DFT results

1. bare TiN(100) versus amorphous SiO2 with 4.1 OH per nm², initial uptake of (2,4-dimethylpentadienyl)(ethylcyclopentadienyl)ruthenium after the inhibitor trimethoxy(propyl)silane (100 Pa; a layer with a one-molecule gap in each cell wherever it stays), precursor at 10 Pa: transition-state theory on r²SCAN+rVV10 (no better than guessing on published processes) (remark: this method missed its lab check on sticking probabilities; first steps on ideal surfaces, not a film's selectivity; one patch of a glass that a learned potential made; the limits are for a further step that takes 1 s or no time; the slab has a lower form; this approach missed its lab check on selectivity; uptake on SiO2 is rough; uptake on TiN(100) may be too high) lower limit of lg(r_TiN(100)/r_SiO2) at 250 °C 0.0, lower limit of lg(r_TiN(100)/r_SiO2) at 350 °C -2.7, log10 of the TiN(100)/SiO2 uptake rate ratio, upper limit, at 250 °C 2.6, log10 of the TiN(100)/SiO2 uptake rate ratio, upper limit, at 350 °C 1.1